First-principles data

formula, case, method, remark, result
atomic O adsorbed on Si-terminated Mo3Si(110), -, rev-vdW-DF2, this method missed its lab check, formation energy relative to H2O(g) and H2(g) -0.66 eV
bare RuAl(110), "C atom (bonded to O and Co) of intact adsorbed Co(CO)3(NO), coverage 1.00 per nm²", r2SCAN ΔSCF on r2SCAN+rVV10 geometries, "not checked against measurements; at best metastable, as a reacted form is lower", "C 1s core-electron binding energy shift (ΔCEBE) from the C with bonded neighbours O and Co in Co(CO)3(NO) vapour, once the pre-adsorption work function is added to the surface value -3.28 eV; initial-state part of the C 1s shift (relative to C bonded to O and Co in gaseous Co(CO)3(NO), after adding the adsorbate-free surface's work function) -0.61 eV; final-state (screening) part of the C 1s shift (relative to C bonded to O and Co in gaseous Co(CO)3(NO), after adding the adsorbate-free surface's work function) -2.67 eV"